DFT-PBE gives rock-salt LaS (Fm-3m) a theoretical density of 5.58 g/cm³, an energy relative to competing phases of -270 meV atom⁻¹, a cohesion energy of 5.82 eV/atom and a total DOS at the Fermi energy of 0.63 per eV per atom. Experiment gives it a density of 5.75 g/cm³ (cubic) and a cohesive energy of 281 kcal/mol (298 K).